Calculated properties

amorphous HfO2 surface bearing 6.7 OH groups per nm², bis(tert-butylimido)bis(dimethylamido)molybdenum adsorbed, lateral cell area: 2.39 nm²
functional: ωB97M-V//r2SCAN+rVV10
remark: not checked against measurements; one patch of a glass that a learned potential made
molecular adsorption energy (negative if bound): -1.87 eV

bare TiN(100) surface, reaction [CH2O3S]H* + RuO4 → [CH2O3S]ORuO2(OH)* at a full inhibitor layer of methanesulfonic acid (bound by MeSO3H → CH3SO3* + ½ H2; 5.6 per nm²), A = 1.78 nm², P = 10 Pa
functional: transition-state theory on optB88-vdW//r2SCAN+rVV10
remark: not checked against measurements; an unconfirmed saddle; its electronic state is in doubt; the adsorbed precursor is ionized, so this holds only at about one per cell; with estimated vibrations
log10 of the net rate per site in s⁻¹, ignoring competing reactions (150 °C): -11.7
log10 of the net rate per site in s⁻¹, ignoring competing reactions (250 °C): -9.6
log10 of the net rate per site in s⁻¹, ignoring competing reactions (350 °C): -8.2

bare W(110) surface, reaction Hf(NMe2)4 → C8H23HfN4* + H* (by C-H scission; Hf(NMe2)4 = tetrakis(dimethylamido)hafnium) at a full inhibitor layer of (3-aminopropyl)triethoxysilane (bound by APTES → SiC7H18NO2* + C2H5O*; 1.3 per nm²), less one molecule per cell,, lateral cell area: 1.48 nm²
functional: r2SCAN+rVV10
remark: not checked against measurements
reaction energy (from the separated reactants to the adsorbed products): -3.34 eV

bare NiAl(110) surface, reaction [C4H9S]* + Hf(NMe2)4 → NMe2* + [C4H9S]Hf(NMe2)3 (Hf(NMe2)4 = tetrakis(dimethylamido)hafnium) at a full inhibitor layer of butanethiol (bound by BuSH → C4H9S* + ½ H2; 6.5 per nm²), lateral cell area: 0.92 nm²
functional: optB88-vdW//r2SCAN+rVV10
remark: not checked against measurements; a higher saddle may lie on the way; a surface atom is drawn up, over an unknown barrier; an inhibitor lifts off the surface, over an unknown barrier; from a constrained structure, not a true saddle; includes a rearrangement of the surface; the products lie above the transition state; the top may be a constrained point on the way into the layer
transition-state energy (relative to the separated reactants): 0.85 eV

amorphous SiO2 surface bearing 4.1 OH groups per nm², reaction O-[C3H9Si]* + Ni(dmap)2 → O-Ni(dmap)* + [C3H9Si]dmap (Ni(dmap)2 = bis(1-dimethylamino-2-propoxo)nickel) at a full inhibitor layer of (dimethylamino)trimethylsilane (bound by SiMe3(NMe2) + H* → SiC3H9* + C2H7N; 2.8 per nm²), lateral cell area: 1.45 nm²
functional: HSE06-D3(BJ)//r2SCAN+rVV10
remark: not checked against measurements; one patch of a glass that a learned potential made; the slab has a lower form
reaction energy (from the separated reactants to the adsorbed products): 1.32 eV
reaction energy (from the separated reactants to the separated products): 0.38 eV

bare Cu(111) surface, reaction C3H7O* + H2O → iPrOH + OH* at a full inhibitor layer of isopropanol (bound by iPrOH → C3H7O* + ½ H2; 3.4 per nm²), lateral cell area: 1.48 nm²
functional: RPBE//r2SCAN+rVV10
remark: r2SCAN+rVV10 missed its lab check on layers' densities and losses
activation barrier (from the adsorbed state): -0.03 eV
transition-state energy (relative to the separated reactants): 0.14 eV
reaction energy (from the separated reactants to the adsorbed products): 0.11 eV
reaction energy (from the separated reactants to the separated products): -0.37 eV
desorption energy of the gaseous product: -0.48 eV

wurtzite CoO(0001) with 5.7 bridging OH per nm² (a model of cobalt's native oxide), reaction [C4H9O3P]* + Hf(NMe2)4 → NMe2* + [C4H9O3P]Hf(NMe2)3* (Hf(NMe2)4 = tetrakis(dimethylamido)hafnium) at a full inhibitor layer of butylphosphonic acid (bound by BuPO3H2 → PC4H10O3* + H*; 2.8 per nm²), less one molecule per cell,, 1.40 nm² cell
functional: rev-vdW-DF2//r2SCAN+rVV10
remark: not checked against measurements; in the adsorbed product the ligand only bridges to the surface; this method nearly closes the oxide's gap
reaction energy (from the separated reactants to the adsorbed products): -0.38 eV

Si0.5Ge0.5(100) whose mixed Si-Ge dimers bear OH on Si and H on Ge, on alternating sides of the row, reaction O-H* + Hf(NMe2)4 → O-Hf(NMe2)3* + HNMe2 (Hf(NMe2)4 = tetrakis(dimethylamido)hafnium) at a full inhibitor layer of (dimethylamino)trimethylsilane (bound by SiMe3(NMe2) + H* → SiC3H9* + C2H7N; 3.3 per nm²), less one molecule per cell,, A = 1.22 nm², P = 10 Pa
functional: transition-state theory on optB88-vdW//r2SCAN+rVV10
remark: not checked against measurements; from a constrained structure, not a true saddle; one random arrangement of the alloy; with estimated vibrations
Arrhenius activation energy of the reaction from the adsorbed state (250 °C): 0.24 eV
log10 of the rate constant of the reaction from the adsorbed state in s⁻¹ (250 °C): 6.4
log10 of the reverse rate constant in s⁻¹ (250 °C): 6.9
log10 of the reaction probability per collision (250 °C): -3.6